Simulation summary

| compound | space group | case | functional | remark | result |
|---|---|---|---|---|---|
| InGaZnO4 (amorphous, quench rate = 270 K/ps) | - | O atom (bonded to 2 Ga and 1 Zn; 3.63 Å from the defect) at interstitial H (charge -1; as a hydroxyl; nearest metals Ga at 2.2 Å, Ga at 2.3 Å, Ga at 2.6 Å, Zn at 2.7 Å and Ga at 2.8 Å) | DFT (r2SCAN) | such values missed their lab check; a learned potential made the glass; metals trap two of the electrons, and in HSE06 such forms are almost never as stable as charge +1; includes a lasting rearrangement of the glass | ¹⁷O quadrupole coupling constant (C_Q) 3.82 MHz; quadrupolar asymmetry parameter η_Q 0.82 |
| β-Ga2O3 | No. 12 | V_Ga–N_O pair, charge +3, spin 1/2, on the Ga site with 4 O at a mean 1.84 Å and the O site with 3 Ga at a mean 1.91 Å, about Cs symmetry, nucleus: Ga with 5 O at 1.89 to 2.05 Å, 3.52 Å from the atom with the most spin, mean of 2 alike | hybrid DFT (HSE06) | - | ⁶⁹Ga quadrupole coupling constant 29.9 MHz; electric field gradient asymmetry parameter 0.46; local spin population from Voronoi analysis 0.004 electrons; p-projected spin magnetization within the atom's PAW sphere 0.001 electrons; d-projected spin magnetization within the atom's PAW sphere 0.001 electrons |
| SiH2Cl2* dissociation to SiHCl2* + H* at the (211) surface of rhodium | - | - | RPBE//rev-vdW-DF2 | not checked against measurements | energy change of the surface reaction, each species adsorbed on its own -1.71 eV |
| transition state of the gas-phase oxidative addition MoCp2 + SiH2Cl2 → Mo(SiH2Cl)Cp2Cl | - | triplet path | ωB97X-D3(BJ) | - | distance between the Si and Cl atoms of the bond being broken 2.65 Å; MBO of the breaking Si–Cl bond 0.28; r(Mo–Si) for the bond being formed 2.49 Å; Mo–Si Mayer bond order (forming bond) 0.78; r(Mo–Cl) for the bond being formed 2.61 Å; Mo–Cl Mayer bond order (forming bond) 0.68 |
| GaAs (F-43m) with S on 3.12% of the As sites (6.9×10²⁰ cm⁻³) | - | periodic array of neutral dopants, at the undoped r2SCAN lattice | DFT (r2SCAN) | not checked against measurements; rough, as the carriers share unlike valleys | computed energy gap change attributable purely to doping-induced lattice strain -0.026 eV |
| the gas-phase ion-pair formation e⁻ + RuF3 → RuF2⁺ + F⁻ + e⁻ | - | - | CCSD(T)//ωB97X-D3(BJ) | not checked against measurements | thermochemical reaction threshold ΔE(0 K) 10.26 eV |
| gas-phase reaction Al(CH3CH(CH2)CH3)I2 → AlHI2 + CH3C(CH2)CH3 | - | - | transition-state theory on ωB97M(2)//PBE0-D3(BJ) with Lindemann falloff | the same calculation in ωB97M-V missed its lab check on main-group rates; the saddle lies below the separated products | log10 of the rate coefficient in s⁻¹ at 300 °C with N2 as bath gas at 100 Pa 1.7 |
| bare Pt(111) facet | - | reaction Ru(dmbd)(CO)3 → Ru(dmbd)(CO)2* + CO* (dissociative adsorption; dmbd = 2,3-dimethylbutadiene), 1.07 nm² cell | transition-state theory on rev-vdW-DF2//r2SCAN+rVV10 | r2SCAN+rVV10 missed its lab check on barriers; its electronic state is in doubt | log10 of the rate constant in s⁻¹ from the adsorbed state at 100 °C 11.2; log10 of the rate constant in s⁻¹ from the adsorbed state at 200 °C 11.6; log10 of the rate constant in s⁻¹ from the adsorbed state at 300 °C 11.8; log10 of the rate constant in s⁻¹ from the adsorbed state at 400 °C 12.0 |